- near-interfacial V_O defect containing 2 added H atoms, a-Al<sub>2</sub>O<sub>3</sub> on a-InGa<sub>3</sub>Zn<sub>2</sub>O<sub>8</sub>, 0.4 angstroms inside the Al<sub>2</sub>O<sub>3</sub> (amorphous) from interface 2: TASK (remark: one site in one model; the passivant doesn't stay bonded at the defect; includes a wider rearrangement of the stack; an unsure charge correction; the same calculation in HSE06 missed its lab check) +4/+2 CTL referenced to the VBM of amorphous InGa<sub>3</sub>Zn<sub>2</sub>O<sub>8</sub> 1.69 eV